First-principles data

Q: What does r²SCAN+rVV10 give for Hg$_2$In$_2$ClF (Pmc2$_1$, No. 26)?
A: The mean Bader basin volume (Hg) is 29.1 Å³, the mean Bader basin volume (In) is 22.5 Å³, the mean Bader basin volume (Cl) is 25.6 Å³ and the mean Bader basin volume (F) is 13.7 Å³.

Q: What does r2SCAN give for Mg$_{13}$Ir$_3$ (R-3c, No. 167)?
A: The states at Fermi level with spin-orbit coupling is 0.51 per eV per atom and the cohesive energy with spin-orbit coupling is 2.84 eV/atom.